DFT results

According to transition-state theory on r2SCAN+rVV10, the reaction [C5H7O2]* + Hf(NMe2)4 → NMe2* + [C5H7O2]Hf(NMe2)3* (Hf(NMe2)4 = tetrakis(dimethylamido)hafnium) at a full inhibitor layer of acetylacetone (enol) (bound by Hacac → C5H7O2* + ½ H2; 3.4 per nm²), less one molecule per cell, on clean TiN(100) surface (1.78 nm² cell, gas at 10 Pa) (remark: not checked against measurements; with estimated vibrations) has an Arrhenius activation energy of the surface reaction starting from the adsorbed state at 250 °C of 1.31 eV, a log10 of the attempt frequency for reaction from the adsorbed state in s⁻¹ at 250 °C of 7.8, a log10 k_fwd (k_fwd in s⁻¹, adsorbed reactant) at 250 °C of -4.8 and a log10(r_fwd / s⁻¹) per site at 250 °C, reverse reaction neglected of -13.2.